Simulation summary

According to SevenNet-0 (machine-learned potential), Al2IrPt (P4/mmm, No. 123) (+3% biaxial strain in the (001) plane) has an atomic volume of 14.3 A^3/atom. At the PET-OMat-S (machine-learned potential) level, GeP4Si2 (P2_1/m, No. 11) shows an atomic volume of 22.6 A^3/atom.